[PET-MAD-S 1.6 (machine-learned potential)] CaCdZn (Ima2): heat of formation = -0.33 eV per atom